First-principles data

| Compound | Symmetry | Method | Remark | Result |
|---|---|---|---|---|
| rhombohedral K2SrCo2F8 | R-3m | r2SCAN | - | magnetic moment 0.5 μB/atom |
| SnPtSe4 | P2/m | r2SCAN | doubtful | density of states within about 0.2 eV of the Fermi level 0.053 states/eV per atom |